Computed values

thermal ALD of TiN on N/Ti-terminated TiN(100) from TiF4, then NH3, then H2, doses: 10 Pa for 2 s then 100 Pa for 10 s then 100 Pa for 10 s, with 5 s purges by a mean-field microkinetic model on RPBE//rev-vdW-DF2 (worse than guessing on published processes) (remark: this model missed its lab check; the model lacks some of a nitride's states, so a lack of growth may be false; no growth of TiN; that may be false, as this functional puts deposition too far uphill) → net growth per cycle (GPC) of N at 100 °C 0.00 atoms/nm², net growth per cycle (GPC) of Ti at 100 °C 0.00 atoms/nm², net growth per cycle (GPC) of N at 200 °C 0.00 atoms/nm², net growth per cycle (GPC) of Ti at 200 °C 0.00 atoms/nm², net growth per cycle (GPC) of N at 300 °C 0.00 atoms/nm², net growth per cycle (GPC) of Ti at 300 °C 0.00 atoms/nm²